First-principles data

According to r2SCAN+rVV10, (H3O)LiSO4 in R3 has a mass density of 1.97 g cm⁻³, an energy above the convex hull of competing phases of 19 meV per atom and a cohesive energy E_c of 4.07 eV per atom.